Computed values

PBEsol gives TlPd (P6/mmm) (wavelength: 633, thickness: 10) a lowest plasma energy ħω_p over all polarisations of 3.32 eV, a reflectance R at λ = 633 nm of 71 %, a −ε_1/ε_2 at 633 nm of 0.68, a lightness in CIE L*a*b* colour space of 86, an a* of 0.00 and a CIE b* of 7.
r2SCAN gives AlRu₂Mg₂ (I4/mmm) a lowest plasma energy ħω_p over all polarisations of 2.38 eV and a mean interband contribution to Im ε between 800 and 2500 nm of 28.6.
PBEsol predicts that NiNaAs (P4/nmm) (wavelength: 633, thickness: 10) has a lowest plasma energy ħω_p over all polarisations of 2.78 eV and a mean interband contribution to Im ε between 800 and 2500 nm of 8.6.
PBEsol gives NbO2 (Pbcn) (wavelength: 633, thickness: 200) a lowest plasma energy ħω_p over all polarisations of 1.68 eV, a middle principal plasma frequency normalised by the highest of 0.67, a transparency bandwidth above the lowest plasmon energy of 0.71 eV, a reflectance R at λ = 633 nm of 44 %, a −ε_1/ε_2 at 633 nm of 0.47 and a lightness in CIE L*a*b* colour space of 64.
PBE gives Y₂NH₂ (P3̄m1) (wavelength: 633, thickness: 10) a lowest plasma energy ħω_p over all polarisations of 3.50 eV, a reflectance R at λ = 633 nm of 26 %, a −ε_1/ε_2 at 633 nm of 0.00, a lightness in CIE L*a*b* colour space of 56, an a* of 7 and a CIE b* of -9.
r2SCAN predicts that CdY₂H₂ (I4/mmm) (wavelength: 633, thickness: 10) has a lowest plasma energy ħω_p over all polarisations of 2.75 eV, a transparency bandwidth above the lowest plasmon energy of 0.00 eV, a reflectance R at λ = 633 nm of 40 %, a −ε_1/ε_2 at 633 nm of 0.00, a lightness in CIE L*a*b* colour space of 70 and an a* of 1.
r2SCAN gives SnAl₆Ga₄ (Immm) (wavelength: 633, thickness: 10) a lowest plasma energy ħω_p over all polarisations of 7.75 eV, a reflectance R at λ = 633 nm of 89 %, a −ε_1/ε_2 at 633 nm of 2.02, a lightness in CIE L*a*b* colour space of 96, an a* of 0.00 and a CIE b* of 0.00.
r2SCAN+rVV10 predicts that Zn₃F₇ (Cmmm) has a lowest plasma energy ħω_p over all polarisations of 0.43 eV, a fraction of incident solar radiation absorbed by a flat surface of 67 %, a −ε_1/ε_2 at 633 nm of 0.00 and a reflectance R at λ = 633 nm of 24 %.
r2SCAN+rVV10 predicts that CsAgCl3 (I4/mmm) has a lowest plasma energy ħω_p over all polarisations of 1.70 eV, a fraction of incident solar radiation absorbed by a flat surface of 60 %, a −ε_1/ε_2 at 633 nm of 0.44, a reflectance R at λ = 633 nm of 30 % and a 633 nm reflectivity contrast between light polarizations of 13 points.
r2SCAN gives GaHgLi₂ (F4̄3m) a lowest plasma energy ħω_p over all polarisations of 7.07 eV, a fraction of incident solar radiation absorbed by a flat surface of 31 %, a −ε_1/ε_2 at 250 nm of 1.33, a reflectance R at λ = 250 nm of 67 % and a visible light transmittance of a film 10 nm thick of 74 %.
r2SCAN gives AlAuLi₂ (F4̄3m) a lowest plasma energy ħω_p over all polarisations of 7.89 eV, a fraction of incident solar radiation absorbed by a flat surface of 15 %, a −ε_1/ε_2 at 633 nm of 4.90, a reflectance R at λ = 633 nm of 91 %, a visible light transmittance of a film 10 nm thick of 59 % and a 633 nm reflectivity contrast between light polarizations of 0 points.
r2SCAN+rVV10 gives NaW2O2Br6 (Immm) a lowest plasma energy ħω_p over all polarisations of 0.06 eV, a fraction of incident solar radiation absorbed by a flat surface of 74 %, a −ε_1/ε_2 at 633 nm of 0.00 and a reflectance R at λ = 633 nm of 22 %.
r2SCAN gives Cu₂BaAs₂ (I4/mmm) (wavelength: 633, thickness: 10) a lowest plasma energy ħω_p over all polarisations of 3.35 eV, a middle principal plasma frequency normalised by the highest of 1, a reflectance R at λ = 633 nm of 42 %, a −ε_1/ε_2 at 633 nm of 0.02, a lightness in CIE L*a*b* colour space of 71 and an a* of -4.
PBE predicts that Au₂Ca (I4/mmm) (wavelength: 633, thickness: 10) has a lowest plasma energy ħω_p over all polarisations of 4.16 eV, a transparency bandwidth above the lowest plasmon energy of 0.00 eV, a reflectance R at λ = 633 nm of 62 %, a −ε_1/ε_2 at 633 nm of 0.04, a lightness in CIE L*a*b* colour space of 85 and an a* of -9.
r2SCAN+rVV10 gives Li2SrCd2 (I4/mmm) (wavelength: 230, thickness: 10) a lowest plasma energy ħω_p over all polarisations of 5.35 eV, a reflectance R at λ = 230 nm of 30 %, a −ε_1/ε_2 at 230 nm of 0.33, a lightness in CIE L*a*b* colour space of 89, an a* of 1 and a CIE b* of 14.
r2SCAN predicts that Al₈CuPt₃ (I4/mmm) (wavelength: 532, thickness: 10) has a lowest plasma energy ħω_p over all polarisations of 7.18 eV, a transparency bandwidth above the lowest plasmon energy of 0.00 eV, a reflectance R at λ = 532 nm of 82 %, a −ε_1/ε_2 at 532 nm of 2.91, a lightness in CIE L*a*b* colour space of 93 and an a* of -7.